Ca$_2$PdSe [R-3m] by PBEsol => c$_{33}$ 80.20 GPa, c$_{44}$ 34.03 GPa, Poisson's ratio ν$_H$ in the Hill approximation 0.285, speed of sound (longitudinal, polycrystalline) 4.304 km s⁻¹, transverse acoustic velocity v$_T$ in polycrystalline form 2.360 km s⁻¹, elastic Debye temperature θ$_D$ 268.0 K
Mo2TiS3Se3 [P3m1] by r2SCAN+rVV10 => c$_{33}$ 43.67 GPa, c$_{44}$ 17.21 GPa, Poisson's ratio ν$_H$ in the Hill approximation 0.212